Computed values

| Compound | Symmetry | Method | Formation energy [eV/atom] | lab value |
|---|---|---|---|---|
| Cs$_{5}$Pb$_{3}$F$_{15}$ | P6$_{3}$mc | r2SCAN+rVV10 | -2.7 | - |
| Nb5Ge3 | P63/mcm | DFT (r2SCAN) | -0.5 | - |
| LiNiRh$_{2}$ | Imm2 | DFT (r2SCAN) | -0.1 | - |
| K2TiO3 | Cmcm | DFT (PBE) | -2.4 | formation enthalpy -1610 kJ/mol, or -2.781 eV/atom |
| La$_{6}$OsGa$_{2}$ | Immm | DFT (r2SCAN) | -0.4 | - |
| Ni3GeP2 | Cmc21 | DFT (r2SCAN) | -0.4 | - |
| LiB$_{2}$N$_{2}$ | Immm | DFT (r2SCAN) | -1.1 | - |
| Li$_{2}$SnO$_{3}$ | C2/c | r2SCAN+U | -2.1 | - |